DFT results

Zr6InAl (Pm-3), neutral Al-on-In antisite, 32-atom cell, from the pure elements / DFT-PBEsol / ΔE$_{f}$ 0.05 eV